Relaxed structures from a DFT study of Na on Cd's site at the perfect screw dislocation in CdTe (F-43m)

They can include metastable forms and reference structures, such as a clean host or a free molecule. Learned potentials proposed many of the starting structures, and made any amorphous part.

The defect in the dipole's cell (Cd287NaTe288, net moment 1 μB), relaxed in r2SCAN:
576
Lattice="24.4714 -22.6404 2.3182 23.7863 22.6404 -2.3204 0 0 18.5481" pbc="T T T"
Cd 33.039 11.852 -0.892
Cd 30.351 8.075 -0.801
Cd 16.946 11.747 -0.808
Te 16.933 14.579 -0.762
Te 27.683 7.11 -0.664
Te 30.358 10.912 -0.716
Cd 22.307 7.982 -0.647
Te 22.311 10.82 -0.636
Cd 24.98 11.788 -0.61
Cd 19.596 15.517 -0.491
Cd 27.637 15.594 -0.505
Te 24.969 14.624 -0.448
Te 19.531 18.35 -0.19
Te 27.569 18.424 -0.219
Cd 22.194 19.327 -0.138
Te 2.268 -0.47 0.248
Cd 4.927 0.511 0.294
Cd 30.562 -3.206 0.356
Cd 45.094 0.403 0.363
Cd 14.461 -3.305 0.492
Te 42.414 -0.562 0.509
Te 10.298 -0.438 0.517
Te 4.896 3.338 0.558
Te 36.566 -4.136 0.798
Cd 39.76 4.202 0.802
Cd 7.562 4.293 0.755
Te 7.569 7.127 0.81
Cd 36.99 0.395 0.918
Te 37.091 3.248 1.035
Te 39.742 7.043 0.99
Cd 36.172 -6.924 1.071
Cd 10.253 8.03 1.086
Cd 12.947 11.751 1.184
Te 12.946 3.247 1.296
Cd 34.39 8.044 1.251
Cd 11.922 -6.958 1.42
Cd 12.921 0.412 1.406
Te 15.615 7.014 1.355
Te 34.377 10.885 1.403
Te 34.386 -0.536 1.478
Cd 15.632 4.175 1.536
Cd 31.694 4.32 1.545
Te 31.7 7.151 1.509
Te 18.292 10.794 1.516
Te 9.251 -7.947 1.625
Cd 18.29 7.956 1.558
Cd 29.002 11.833 1.618
Te 11.936 -4.123 1.737
Te 20.996 3.253 1.732
Te 29.036 3.344 1.736
Te 23.659 7.063 1.677
Cd 26.328 8.031 1.658
Te 26.331 10.869 1.703
Cd 20.96 11.754 1.679
Cd 23.663 4.226 1.786
Te 20.951 14.59 1.821
Te 28.993 14.67 1.797
Te 18.356 -0.564 1.856
Cd 23.617 15.56 1.88
Cd 6.447 -3.234 1.992
Cd 21.017 0.42 1.975
Cd 29.066 0.512 1.979
Te 26.408 -0.468 2.057
Cd 26.209 19.362 2.125
Te 23.545 18.388 2.169
Te 23.893 -4.259 2.485
Cd 18.531 -3.348 2.525
Cd 26.555 -3.283 2.505
Te 32.035 -4.187 2.564
Te 46.502 -0.504 2.642
Te 6.278 -0.443 2.594
Cd 0.909 0.472 2.585
Cd 23.987 -18.425 2.849
Cd 23.966 -7.085 2.782
Te 15.876 -4.294 2.817
Cd 8.925 0.535 2.839
Te 21.317 -19.398 2.923
Te 21.299 -8.053 2.86
Te 29.343 -7.989 2.853
Cd 38.149 -3.291 2.924
Cd 41.071 0.38 2.893
Te 23.996 -15.587 2.974
Cd 26.666 -14.617 2.98
Te 26.678 -11.78 2.952
Cd 21.308 -10.887 2.989
Cd 29.351 -10.822 3.032
Cd 31.996 -6.979 2.968
Cd 18.634 -14.669 3.102
Cd 15.929 -7.114 3.117
Te 41.084 3.232 3.104
Te 8.918 3.358 3.084
Te 18.635 -11.832 3.159
Te 34.727 -11.77 3.255
Na 34.677 -2.943 3.337
Te 38.36 -0.471 3.252
Cd 38.402 8.013 3.333
Te 37.45 -8.054 3.391
Cd 35.751 4.221 3.383
Te 11.595 7.055 3.429
Cd 13.263 -10.804 3.52
Te 35.728 7.066 3.541
Te 14.283 10.799 3.535
Cd 11.594 4.214 3.58
Te 13.259 -7.965 3.695
Cd 14.281 7.963 3.66
Cd 33.037 11.852 3.743
Cd 33.119 0.488 3.816
Te 33.078 3.325 3.807
Cd 30.35 8.074 3.842
Cd 16.961 11.709 3.843
Cd 40.097 -7.152 3.906
Te 14.306 -0.657 3.851
Te 16.962 3.204 3.882
Te 19.633 7.015 3.889
Te 30.356 10.91 3.923
Te 16.972 14.541 3.923
Cd 7.884 -7.023 3.97
Cd 19.631 4.175 4.029
Cd 27.683 4.274 4.05
Te 27.68 7.11 3.973
Cd 22.301 7.986 3.987
Te 22.307 10.825 3.999
Cd 24.975 11.795 4.026
Cd 16.953 0.357 4.127
Te 25.017 3.303 4.114
Cd 27.632 15.599 4.133
Cd 10.459 -3.178 4.184
Te 24.963 14.631 4.19
Cd 19.622 15.52 4.157
Te 7.813 -4.184 4.274
Te 22.388 -0.509 4.32
Te 30.458 -0.452 4.277
Cd 25.049 0.471 4.351
Te 27.569 18.43 4.421
Te 40.204 -4.357 4.454
Cd 42.813 -3.283 4.504
Te 19.593 18.346 4.512
Cd 22.242 19.331 4.534
Te 27.934 -4.216 4.839
Cd 22.544 -3.318 4.784
Cd 30.617 -3.28 4.795
Te 19.886 -4.296 4.856
Te 2.273 -0.465 4.879
Cd 4.931 0.512 4.929
Cd 45.163 0.452 4.998
Te 25.323 -8.013 5.111
Cd 27.994 -7.044 5.149
Cd 14.454 -3.306 5.127
Te 42.5 -0.523 5.149
Te 25.354 -19.338 5.154
Cd 28.021 -18.367 5.198
Cd 19.95 -7.119 5.175
Te 10.295 -0.438 5.154
Te 4.898 3.339 5.194
Cd 19.97 -18.451 5.258
Te 28.025 -15.532 5.301
Cd 22.649 -14.652 5.297
Te 22.659 -11.815 5.304
Cd 25.33 -10.848 5.263
Te 33.412 -7.939 5.325
Te 19.977 -15.612 5.407
Cd 30.698 -14.572 5.435
Te 30.715 -11.735 5.366
Te 17.281 -8.06 5.426
Cd 7.564 4.29 5.393
Te 7.568 7.123 5.448
Cd 17.286 -10.894 5.488
Cd 33.394 -10.777 5.543
Te 36.394 -4.293 5.53
Cd 39.756 4.207 5.453
Te 39.742 7.048 5.63
Cd 36.127 -7.113 5.696
Cd 37.033 0.47 5.68
Te 37.068 3.301 5.713
Cd 10.252 8.024 5.722
Te 14.603 -11.787 5.808
Cd 12.94 11.736 5.84
Te 12.945 3.245 5.934
Cd 34.382 8.036 5.879
Cd 12.918 0.41 6.042
Te 15.616 7.006 6.005
Te 34.373 10.878 6.035
Cd 11.919 -6.959 6.057
Cd 31.715 4.257 6.137
Te 31.706 7.101 6.128
Cd 15.632 4.168 6.178
Cd 18.294 7.941 6.203
Te 18.303 10.777 6.171
Te 9.247 -7.948 6.262
Te 34.407 -0.532 6.252
Te 23.653 7.066 6.311
Cd 26.322 8.035 6.291
Te 26.327 10.873 6.338
Cd 20.967 11.748 6.324
Cd 28.996 11.841 6.251
Te 11.93 -4.124 6.375
Te 20.99 3.253 6.364
Te 29.04 3.329 6.359
Cd 23.655 4.23 6.417
Te 28.988 14.676 6.435
Te 18.351 -0.565 6.491
Te 20.958 14.583 6.475
Cd 23.62 15.558 6.527
Cd 6.447 -3.233 6.63
Cd 21.011 0.42 6.606
Cd 29.087 0.496 6.57
Te 26.42 -0.467 6.679
Cd 38.765 -3.402 6.819
Te 23.567 18.385 6.84
Cd 26.226 19.365 6.776
Te 23.906 -4.256 7.115
Cd 26.571 -3.277 7.127
Te 31.986 -4.184 7.239
Cd 18.524 -3.349 7.154
Te 6.278 -0.442 7.232
Cd 0.933 0.481 7.224
Te 46.532 -0.497 7.281
Cd 23.967 -7.083 7.415
Te 15.87 -4.298 7.45
Cd 34.645 -3.221 7.436
Cd 24.013 -18.4 7.485
Te 21.301 -8.051 7.495
Te 29.363 -7.965 7.487
Cd 41.087 0.388 7.524
Cd 8.926 0.534 7.477
Te 21.343 -19.36 7.557
Te 24.007 -15.566 7.611
Cd 26.678 -14.602 7.616
Te 26.686 -11.765 7.588
Cd 21.31 -10.885 7.624
Cd 32.048 -7.018 7.615
Cd 18.635 -14.666 7.74
Cd 29.359 -10.801 7.665
Te 41.099 3.233 7.739
Te 8.919 3.357 7.724
Te 18.636 -11.83 7.796
Cd 15.927 -7.118 7.753
Te 38.457 -0.651 7.823
Te 34.719 -11.776 7.89
Cd 38.402 8.017 7.972
Te 37.439 -8.072 8.053
Cd 35.72 4.264 8.05
Te 11.594 7.054 8.068
Cd 13.26 -10.811 8.154
Cd 11.595 4.212 8.219
Te 35.718 7.097 8.188
Te 14.279 10.8 8.188
Te 13.257 -7.97 8.33
Cd 14.278 7.963 8.307
Te 33.061 3.319 8.447
Cd 30.351 8.067 8.444
Cd 33.036 11.85 8.375
Te 14.304 -0.658 8.489
Te 16.963 3.199 8.524
Te 19.639 7.003 8.532
Te 30.357 10.904 8.545
Cd 16.959 11.7 8.486
Cd 40.098 -7.183 8.559
Cd 7.88 -7.021 8.606
Cd 33.064 0.479 8.577
Te 27.68 7.105 8.598
Cd 22.304 7.982 8.629
Te 22.311 10.82 8.645
Te 16.961 14.531 8.578
Te 25.012 3.303 8.741
Cd 19.633 4.165 8.67
Cd 27.679 4.268 8.668
Cd 24.978 11.792 8.667
Cd 10.454 -3.179 8.825
Cd 16.953 0.352 8.766
Te 24.964 14.627 8.837
Cd 19.613 15.512 8.803
Cd 27.63 15.6 8.775
Te 7.806 -4.182 8.916
Te 22.385 -0.509 8.948
Te 30.409 -0.45 8.925
Cd 25.045 0.473 8.966
Te 40.12 -4.377 9.066
Te 27.562 18.428 9.08
Cd 42.743 -3.337 9.175
Te 19.567 18.334 9.172
Cd 22.218 19.325 9.183
Cd 22.529 -3.319 9.401
Te 19.875 -4.299 9.486
Te 27.932 -4.218 9.469
Cd 30.602 -3.242 9.513
Te 2.281 -0.462 9.524
Cd 45.171 0.439 9.631
Cd 4.938 0.517 9.571
Te 25.32 -8.013 9.745
Te 25.364 -19.33 9.792
Cd 28.029 -18.362 9.836
Cd 19.95 -7.122 9.811
Cd 27.989 -7.047 9.78
Cd 14.457 -3.307 9.764
Te 42.513 -0.548 9.773
Te 10.293 -0.439 9.793
Te 4.902 3.343 9.834
Cd 19.984 -18.446 9.897
Te 28.026 -15.528 9.938
Cd 22.652 -14.649 9.935
Te 22.658 -11.811 9.941
Cd 25.329 -10.848 9.9
Te 36.123 -4.162 9.902
Te 19.98 -15.607 10.045
Te 30.707 -11.734 10.001
Te 33.389 -7.953 9.981
Cd 7.568 4.296 10.032
Cd 30.698 -14.571 10.072
Cd 17.286 -10.893 10.125
Te 17.281 -8.059 10.063
Cd 39.758 4.203 10.082
Te 7.571 7.13 10.085
Cd 33.389 -10.797 10.183
Cd 37.055 0.428 10.207
Cd 36.062 -6.994 10.267
Te 37.077 3.266 10.319
Te 39.74 7.043 10.266
Te 14.602 -11.783 10.446
Cd 10.257 8.028 10.361
Cd 34.375 8.057 10.529
Cd 12.923 11.813 10.454
Te 12.944 3.243 10.572
Te 15.617 7.004 10.647
Cd 11.92 -6.961 10.691
Cd 12.918 0.408 10.681
Cd 31.682 4.308 10.741
Te 34.372 10.895 10.676
Cd 15.631 4.164 10.819
Te 31.693 7.141 10.754
Cd 18.297 7.931 10.843
Te 18.305 10.766 10.81
Te 9.248 -7.949 10.894
Te 34.41 -0.461 10.946
Te 23.661 7.059 10.948
Cd 26.33 8.026 10.922
Cd 29.005 11.832 10.88
Te 11.933 -4.126 11.008
Te 20.995 3.249 11.005
Te 29.024 3.342 10.992
Te 26.335 10.864 10.972
Cd 20.966 11.745 10.967
Te 18.354 -0.567 11.128
Cd 23.661 4.222 11.055
Te 20.949 14.579 11.122
Te 28.996 14.668 11.067
Cd 21.015 0.416 11.242
Cd 29.042 0.514 11.216
Cd 23.61 15.556 11.169
Cd 38.572 -3.319 11.267
Cd 6.441 -3.234 11.276
Te 26.388 -0.465 11.31
Cd 26.186 19.357 11.426
Te 23.52 18.38 11.503
Te 23.868 -4.267 11.74
Cd 26.518 -3.278 11.727
Cd 18.53 -3.351 11.794
Te 31.93 -4.182 11.912
Te 46.524 -0.502 11.927
Te 6.276 -0.442 11.876
Cd 0.926 0.476 11.865
Cd 34.576 -3.185 11.993
Cd 24.012 -18.405 12.123
Te 21.298 -8.055 12.133
Te 29.337 -7.973 12.127
Cd 23.967 -7.091 12.055
Te 15.874 -4.295 12.088
Cd 41.107 0.377 12.129
Cd 8.924 0.536 12.117
Te 21.344 -19.371 12.196
Te 24.004 -15.57 12.248
Te 26.679 -11.77 12.227
Cd 26.675 -14.606 12.255
Cd 21.307 -10.889 12.263
Cd 29.352 -10.811 12.305
Cd 32.009 -7.021 12.259
Cd 18.633 -14.668 12.378
Te 18.633 -11.832 12.433
Cd 15.928 -7.115 12.39
Te 38.45 -0.628 12.401
Te 41.095 3.225 12.37
Te 8.918 3.359 12.363
Te 34.721 -11.77 12.529
Te 37.385 -7.984 12.633
Cd 38.403 8.022 12.607
Cd 35.732 4.249 12.661
Te 11.591 7.056 12.707
Cd 13.262 -10.804 12.792
Te 35.725 7.089 12.816
Te 14.258 10.825 12.796
Cd 11.594 4.214 12.856
Cd 14.27 7.985 12.932
Te 13.258 -7.964 12.967
Cd 33.037 11.856 13.019
Te 14.308 -0.657 13.127
Te 33.03 3.432 13.065
Cd 30.348 8.076 13.089
Cd 16.943 11.701 13.107
Cd 40.055 -7.134 13.178
Cd 7.886 -7.024 13.241
Cd 32.995 0.621 13.172
Te 16.967 3.197 13.161
Te 19.642 7.004 13.175
Te 27.68 7.109 13.24
Te 30.357 10.912 13.186
Te 16.94 14.534 13.167
Cd 19.638 4.165 13.311
Cd 27.678 4.273 13.313
Cd 22.31 7.974 13.266
Te 22.318 10.812 13.28
Cd 24.986 11.784 13.301
Cd 16.958 0.351 13.404
Te 25.014 3.3 13.383
Cd 19.586 15.522 13.437
Cd 27.639 15.59 13.407
Te 7.818 -4.184 13.549
Cd 10.463 -3.177 13.459
Te 24.973 14.619 13.466
Te 39.979 -4.318 13.555
Te 22.38 -0.513 13.59
Te 30.384 -0.429 13.552
Cd 25.037 0.469 13.615
Te 27.576 18.42 13.7
Cd 42.633 -3.352 13.793
Te 19.43 18.338 13.826
Cd 22.107 19.31 13.828
Te 19.88 -4.299 14.128
Te 27.823 -4.237 14.088
Cd 22.537 -3.321 14.052
Cd 30.444 -3.231 14.119
Te 2.265 -0.469 14.169
Cd 4.925 0.509 14.211
Cd 45.141 0.427 14.268
Te 25.36 -19.335 14.431
Te 25.314 -8.021 14.389
Cd 19.949 -7.121 14.448
Cd 27.988 -7.062 14.438
Cd 14.461 -3.305 14.402
Te 42.478 -0.556 14.412
Te 10.297 -0.437 14.429
Cd 19.979 -18.451 14.531
Cd 28.026 -18.366 14.474
Cd 25.325 -10.855 14.542
Te 36.069 -4.128 14.487
Te 4.894 3.336 14.473
Te 28.023 -15.531 14.576
Cd 22.65 -14.655 14.574
Te 22.655 -11.818 14.58
Te 30.698 -11.736 14.643
Te 33.368 -7.962 14.61
Te 19.978 -15.613 14.682
Cd 30.694 -14.574 14.709
Te 17.28 -8.059 14.7
Cd 39.763 4.212 14.712
Cd 7.559 4.289 14.67
Te 7.563 7.123 14.722
Cd 17.287 -10.892 14.763
Cd 33.382 -10.808 14.822
Cd 37.11 0.44 14.803
Cd 36.023 -6.975 14.9
Te 37.082 3.28 14.945
Te 39.743 7.05 14.9
Cd 10.248 8.019 15.001
Te 14.603 -11.78 15.083
Cd 12.904 11.799 15.082
Te 12.946 3.247 15.208
Cd 34.385 8.05 15.161
Cd 11.923 -6.958 15.33
Cd 12.921 0.412 15.317
Te 15.616 7.014 15.268
Te 34.376 10.89 15.313
Cd 15.632 4.174 15.449
Cd 31.674 4.334 15.408
Te 31.692 7.164 15.403
Te 18.295 10.787 15.439
Te 9.251 -7.944 15.535
Te 34.369 -0.173 15.534
Cd 18.293 7.951 15.476
Cd 29.006 11.83 15.525
Te 11.936 -4.123 15.647
Te 20.999 3.249 15.646
Te 29.024 3.35 15.637
Te 23.663 7.058 15.59
Cd 26.332 8.027 15.567
Te 26.336 10.864 15.614
Cd 20.964 11.746 15.591
Cd 23.667 4.221 15.699
Te 20.952 14.581 15.737
Te 28.997 14.667 15.707
Te 18.358 -0.566 15.769
Cd 23.617 15.548 15.793
Cd 38.551 -3.316 15.869
Cd 6.451 -3.235 15.905
Cd 34.067 -2.898 15.909
Cd 21.019 0.416 15.888
Cd 29.035 0.521 15.862
Te 26.386 -0.468 15.955
Cd 26.205 19.359 16.036
Te 23.543 18.377 16.082
Te 23.878 -4.262 16.394
Cd 18.532 -3.35 16.434
Cd 26.535 -3.276 16.417
Te 31.744 -4.217 16.508
Te 6.278 -0.444 16.509
Cd 0.897 0.463 16.506
Te 46.487 -0.513 16.57
Cd 23.961 -7.088 16.695
Te 15.877 -4.294 16.727
Te 21.336 -19.381 16.831
Cd 24.004 -18.412 16.76
Te 21.295 -8.055 16.771
Te 29.358 -7.968 16.78
Cd 41.05 0.376 16.76
Cd 8.925 0.535 16.752
Te 24.003 -15.577 16.886
Cd 26.674 -14.609 16.895
Te 26.681 -11.772 16.867
Cd 21.308 -10.888 16.901
Cd 32.06 -7.059 16.931
Cd 18.637 -14.668 17.015
Cd 29.352 -10.806 16.954
Cd 15.93 -7.114 17.028
Te 38.406 -0.641 17.036
Te 41.088 3.223 17.003
Te 8.919 3.358 16.998
Te 18.634 -11.832 17.071
Te 34.705 -11.781 17.168
Cd 38.407 8.022 17.245
Te 37.34 -8.005 17.256
Cd 35.75 4.244 17.31
Te 11.596 7.057 17.343
Cd 13.263 -10.803 17.43
Te 14.272 10.823 17.416
Cd 11.596 4.216 17.492
Te 35.73 7.086 17.453
Te 13.26 -7.963 17.605
Cd 14.277 7.985 17.561
Cd 40.019 -7.161 17.75
Te 33.037 3.463 17.726
Te 14.309 -0.656 17.763
Te 16.966 3.202 17.793
Te 19.639 7.011 17.805
Cd 7.886 -7.022 17.881
Cd 32.971 0.667 17.934
Cd 19.635 4.172 17.944
Cd 16.957 0.355 18.04
Te 25.021 3.301 18.028
Cd 27.686 4.274 17.966
Cd 10.463 -3.178 18.096
Te 39.776 -4.395 18.202
Te 7.817 -4.184 18.186
Te 22.39 -0.51 18.234
Te 30.375 -0.431 18.194
Cd 25.052 0.47 18.269
Cd 42.455 -3.365 18.473
Cd 22.538 -3.318 18.699
Te 19.882 -4.297 18.769
Te 27.901 -4.21 18.75
Te 25.317 -8.015 19.022
Te 25.35 -19.345 19.07
Cd 28.016 -18.367 19.112
Cd 19.95 -7.12 19.087
Cd 27.985 -7.037 19.074
Cd 19.974 -18.457 19.167
Te 28.028 -15.531 19.214
Cd 22.648 -14.655 19.21
Te 22.656 -11.818 19.217
Cd 25.326 -10.849 19.178
Te 19.977 -15.618 19.319
Cd 30.7 -14.56 19.346
Te 30.728 -11.721 19.279
Te 17.281 -8.057 19.338
Te 33.469 -7.906 19.279
Cd 17.288 -10.891 19.4
Cd 33.41 -10.751 19.462
Te 14.605 -11.78 19.72
